| formula | system | method | remark | result |
|---|---|---|---|---|
| amorphous gallium zinc oxide with an atomic Ga:Zn ratio of 1:1 | O atom (neighbours Ga at 1.77 Å (which has 4 O), Zn at 1.97 Å (3 O), Zn at 2.01 Å (5 O); 2.84 Å from the defect) at interstitial H (charge -1; as H on metal; nearest metals Zn at 1.7 Å, Zn at 1.7 Å, Zn at 3.2 Å, Ga at 3.3 Å and Ga at 3.3 Å) | LAK on r2SCAN geometries | such values missed their lab check; a learned potential made the glass; usually not the lowest form at this charge; the sign means little, as η is near 1 | NQCC C_Q for ¹⁷O -3.11 MHz; EFG asymmetry parameter η 0.96 |
| amorphous gallium zinc oxide with an atomic Ga:Zn ratio of 2:1 | O atom (bonded to 3 Ga; 3.80 Å from the defect) at interstitial H (charge +1; as a hydroxyl; nearest metals Ga at 2.2 Å, Ga at 2.4 Å, Ga at 2.6 Å, Ga at 3.1 Å and Zn at 3.3 Å) | HSE06 on r2SCAN geometries | such values missed their lab check; a learned potential made the glass | NQCC C_Q for ¹⁷O 6.06 MHz |
| amorphous In-Ga oxide (In:Ga = 1:5) | O atom (bonded to 1 In and 2 Ga at 1.82 to 2.19 Å), defect-free, quenched sample 4 | LAK on r2SCAN geometries | such values missed their lab check; a learned potential made the glass | NQCC C_Q for ¹⁷O 5.36 MHz |
| amorphous In-Ga-Zn oxide (In:Ga:Zn = 1:2:1) | O atom (bonded to 1 In, 1 Ga and 1 Zn; 3.91 Å from the defect) at interstitial H (charge -1; as H on metal; nearest metals In at 1.7 Å, Ga at 1.8 Å, Ga at 2.5 Å, Zn at 3.1 Å and Ga at 3.4 Å) | HSE06 on r2SCAN geometries | such values missed their lab check; a learned potential made the glass; usually not the lowest form at this charge; includes a lasting rearrangement of the glass | NQCC C_Q for ¹⁷O 6.04 MHz |
| amorphous indium gallium oxide with an atomic In:Ga ratio of 2:1 | O atom (bonded to 2 In and 1 Ga; 2.80 Å from the defect) at interstitial H (charge -1; as H on metal; nearest metals In at 1.8 Å, In at 2.0 Å, Ga at 2.7 Å, In at 3.5 Å and In at 3.6 Å) | LAK on r2SCAN geometries | such values missed their lab check; a learned potential made the glass; usually not the lowest form at this charge; includes a lasting rearrangement of the glass | NQCC C_Q for ¹⁷O 3.68 MHz |
| amorphous gallium zinc oxide with an atomic Ga:Zn ratio of 5:1 | O atom (bonded to 3 Ga and 1 Zn; 3.83 Å from the defect) at interstitial H (charge +1; as a hydroxyl; nearest metals Ga at 2.5 Å, Ga at 2.6 Å, Ga at 3.1 Å, Ga at 3.4 Å and Ga at 3.5 Å) | HSE06 on r2SCAN geometries | such values missed their lab check; a learned potential made the glass | NQCC C_Q for ¹⁷O 3.92 MHz |
| amorphous indium zinc oxide with an atomic In:Zn ratio of 5:1 | O atom (bonded to 2 In and 1 Zn; 2.13 Å from the defect) at interstitial H (charge -1; as a hydroxyl; nearest metals In at 2.7 Å, In at 2.7 Å, In at 2.9 Å, In at 3.3 Å and In at 3.3 Å) | HSE06 on r2SCAN geometries | such values missed their lab check; a learned potential made the glass; metals trap two of the electrons, and in HSE06 such forms are almost never as stable as charge +1; includes a lasting rearrangement of the glass | NQCC C_Q for ¹⁷O -4.13 MHz |
| non-crystalline In–Ga–Zn oxide with [In]:[Ga]:[Zn] = 4:1:1 | O atom (bonded to 3 In and 1 Ga; 3.70 Å from the defect) at an O vacancy holding one H (charge -1; as H on metal; the missing O was bonded to 3 In and 1 Zn; nearest metals In at 1.9 Å, Zn at 2.2 Å, In at 2.3 Å, In at 2.5 Å and Ga at 3.2 Å) | LAK on r2SCAN geometries | such values missed their lab check; a learned potential made the glass; it may ionize in a larger cell; metals trap two of the electrons, and in HSE06 such forms are almost never as stable as charge +1 | NQCC C_Q for ¹⁷O 2.31 MHz |
| non-crystalline In–Ga–Zn oxide with [In]:[Ga]:[Zn] = 1:4:1 | O atom (bonded to 2 In and 2 Ga at 1.91 to 2.31 Å), quenched, defect-free, sample ID 4 | r2SCAN with semicore states | such values missed their lab check; a learned potential made the glass | NQCC C_Q for ¹⁷O -2.19 MHz |
| non-crystalline In–Ga–Zn oxide with [In]:[Ga]:[Zn] = 3:2:1 | O atom (bonded to 2 In and 1 Ga; 3.14 Å from the defect) at an O vacancy with one H 2.8 Å away (charge -1; as H on metal; the missing O was bonded to 4 In; the metals nearest to the vacant site are In at 1.7 Å, In at 2.0 Å, In at 2.2 Å, In at 2.4 Å and Ga at 3.4 Å) | DFT (r2SCAN) | such values missed their lab check; a learned potential made the glass; it may ionize in a larger cell; metals trap two of the electrons, and in HSE06 such forms are almost never as stable as charge +1 | NQCC C_Q for ¹⁷O 4.85 MHz; EFG asymmetry parameter η 0.40 |
| amorphous indium zinc oxide with an atomic In:Zn ratio of 2:1 | O atom (bonded to 4 In; 2.76 Å from the defect) (the higher in coupling of 2 such) at an O vacancy (charge +2; the missing O was bonded to 4 In; nearest metals In at 2.3 Å, In at 2.4 Å, In at 2.5 Å, In at 2.8 Å and Zn at 3.4 Å) | LAK on r2SCAN geometries | such values missed their lab check; a learned potential made the glass | NQCC C_Q for ¹⁷O -1.50 MHz |
| amorphous In-Ga-Zn oxide (In:Ga:Zn = 2:3:1) | O atom (bonded to 2 In, 1 Ga and 1 Zn at 1.87 to 2.24 Å), defect-free, quenched sample 7 | r2SCAN with semicore states | such values missed their lab check; a learned potential made the glass | NQCC C_Q for ¹⁷O 4.06 MHz |
| amorphous In-Zn oxide (In:Zn = 1:2) | O atom (bonded to 1 In and 3 Zn; 3.66 Å from the defect) at interstitial H (charge -1; as H on metal; nearest metals Zn at 1.6 Å, In at 2.2 Å, Zn at 2.4 Å, Zn at 3.1 Å and In at 3.3 Å) | DFT (r2SCAN) | such values missed their lab check; a learned potential made the glass; usually not the lowest form at this charge | NQCC C_Q for ¹⁷O 3.74 MHz; EFG asymmetry parameter η 0.72 |
| non-crystalline In–Ga–Zn oxide with [In]:[Ga]:[Zn] = 1:3:6 | O atom (bonded to 1 In and 3 Zn at 1.95 to 2.09 Å), quenched, defect-free, sample ID 6 | r2SCAN with semicore states | such values missed their lab check; a learned potential made the glass | NQCC C_Q for ¹⁷O -2.85 MHz |
| amorphous indium zinc oxide with an atomic In:Zn ratio of 1:5 | O atom (bonded to 3 In and 1 Zn; 2.77 Å from the defect) at interstitial H (charge -1; as H on metal; nearest metals Zn at 1.6 Å, In at 1.9 Å, Zn at 2.2 Å, Zn at 3.1 Å and In at 3.2 Å) | HSE06 on r2SCAN geometries | such values missed their lab check; a learned potential made the glass; usually not the lowest form at this charge; includes a lasting rearrangement of the glass | NQCC C_Q for ¹⁷O -2.58 MHz |
| amorphous indium gallium oxide with an atomic In:Ga ratio of 1:1 | O atom (bonded to 2 In and 1 Ga at 1.82 to 2.12 Å), quenched, defect-free, sample ID 7 | LAK on r2SCAN geometries | such values missed their lab check; a learned potential made the glass | NQCC C_Q for ¹⁷O 4.49 MHz |
| non-crystalline In–Ga–Zn oxide with [In]:[Ga]:[Zn] = 2:1:2 | O atom (bonded to 3 In and 1 Ga; 3.33 Å from the defect) at an O vacancy (charge 0; the missing O was bonded to 3 In and 1 Zn; nearest metals In at 1.7 Å, Zn at 1.8 Å, In at 2.1 Å, In at 2.6 Å and Zn at 3.5 Å) | DFT (r2SCAN) | such values missed their lab check; a learned potential made the glass | NQCC C_Q for ¹⁷O -4.52 MHz; EFG asymmetry parameter η 0.56 |
| amorphous In-Ga-Zn oxide (In:Ga:Zn = 2:1:3) | O atom (bonded to 3 In and 1 Zn; 3.41 Å from the defect) at interstitial H (charge -1; as a hydroxyl; nearest metals In at 2.3 Å, In at 2.5 Å, Zn at 2.5 Å, Zn at 2.6 Å and Zn at 2.7 Å) | HSE06 on r2SCAN geometries | such values missed their lab check; a learned potential made the glass; metals trap two of the electrons, and in HSE06 such forms are almost never as stable as charge +1 | NQCC C_Q for ¹⁷O -1.95 MHz |
| amorphous indium gallium oxide with an atomic In:Ga ratio of 3:1 | O atom (bonded to 4 In; 2.91 Å from the defect) at interstitial H (charge +1; as a hydroxyl; nearest metals In at 2.4 Å, In at 2.4 Å, In at 2.8 Å, In at 2.9 Å and In at 2.9 Å) | LAK on r2SCAN geometries | such values missed their lab check; a learned potential made the glass | NQCC C_Q for ¹⁷O -2.29 MHz |
| amorphous indium gallium oxide with an atomic In:Ga ratio of 1:2 | O atom (neighbours Ga at 1.83 Å (which has 4 O), Ga at 1.84 Å (4 O), In at 2.18 Å (2 O); 3.45 Å from the defect) at an O vacancy holding one H (charge -1; as H on metal; the missing O was bonded to 2 In and 1 Ga; nearest metals Ga at 1.6 Å, In at 2.4 Å, In at 2.5 Å, Ga at 3.2 Å and Ga at 3.4 Å) | HSE06 on r2SCAN geometries | such values missed their lab check; a learned potential made the glass; metals trap two of the electrons, and in HSE06 such forms are almost never as stable as charge +1; includes a lasting rearrangement of the glass | NQCC C_Q for ¹⁷O 5.79 MHz; EFG asymmetry parameter η 0.46 |
| amorphous gallium zinc oxide with an atomic Ga:Zn ratio of 1:2 | O atom (bonded to 1 Ga and 3 Zn; to 1 Ga and 2 Zn without the defect; 3.51 Å from the defect) at interstitial H (charge -1; as a hydroxyl; nearest metals Zn at 2.4 Å, Zn at 2.5 Å, Zn at 2.6 Å, Zn at 2.6 Å and Ga at 3.2 Å) | DFT (r2SCAN) | such values missed their lab check; a learned potential made the glass; metals trap two of the electrons, and in HSE06 such forms are almost never as stable as charge +1; includes a lasting rearrangement of the glass | NQCC C_Q for ¹⁷O -2.36 MHz; EFG asymmetry parameter η 0.66 |
| amorphous Ga2O3 | O atom (bonded to 3 Ga; 3.25 Å from the defect) at an O vacancy holding one H (charge +1; as H on metal; the missing O was bonded to 3 Ga; nearest metals Ga at 1.9 Å, Ga at 2.2 Å, Ga at 2.6 Å, Ga at 2.7 Å and Ga at 2.9 Å) | DFT (r2SCAN) | such values missed their lab check; a learned potential made the glass | NQCC C_Q for ¹⁷O 5.85 MHz; EFG asymmetry parameter η 0.09 |
| amorphous In-Zn oxide (In:Zn = 1:1) | O atom (bonded to 3 In and 1 Zn; 1.84 Å from the defect) at interstitial H (charge -1; as a hydroxyl; nearest metals Zn at 2.5 Å, Zn at 2.7 Å, In at 2.8 Å, In at 2.8 Å and In at 3.0 Å) | DFT (r2SCAN) | such values missed their lab check; a learned potential made the glass; it may ionize in a larger cell; metals trap two of the electrons, and in HSE06 such forms are almost never as stable as charge +1 | NQCC C_Q for ¹⁷O -1.91 MHz; EFG asymmetry parameter η 0.48 |
| amorphous In2O3 | O atom (bonded to 3 In; 3.65 Å from the defect) at an O vacancy (charge +2; the missing O was bonded to 3 In; nearest metals In at 2.0 Å, In at 2.1 Å, In at 2.2 Å, In at 3.4 Å and In at 3.6 Å) | DFT (r2SCAN) | such values missed their lab check; a learned potential made the glass | NQCC C_Q for ¹⁷O 4.25 MHz; EFG asymmetry parameter η 0.48 |
| amorphous gallium zinc oxide with an atomic Ga:Zn ratio of 1:5 | O atom (bonded to 4 Zn; 3.07 Å from the defect) (the higher in coupling of 2 such) at interstitial H (charge -1; as H on metal; nearest metals Zn at 1.6 Å, Zn at 1.7 Å, Zn at 2.8 Å, Zn at 3.1 Å and Zn at 3.2 Å) | HSE06 on r2SCAN geometries | such values missed their lab check; a learned potential made the glass; usually not the lowest form at this charge; includes a lasting rearrangement of the glass | NQCC C_Q for ¹⁷O -1.80 MHz |